Calculations on orthorhombic InAg2S2Cl (space group Cmc21) with r²SCAN+rVV10, an upper bound yield an energy barrier for polarization reversal of 63.8 meV/atom.